Within HSE06, ZnTl2 (space group I4/mcm) is found to have a bulk modulus B of 30 GPa.
Within PBEsol, Cd2MnO3 (space group P63mc, hexagonal) (remark: not the ground state) is found to have a bulk modulus B of 107 GPa.
BaSrTe2 (space group R3m, rhombohedral) was studied in PBEsol, where its bulk modulus B equals 33 GPa.
Within PBEsol, BaPtZn2Ga (space group I4mm) is found to have a bulk modulus B of 69 GPa.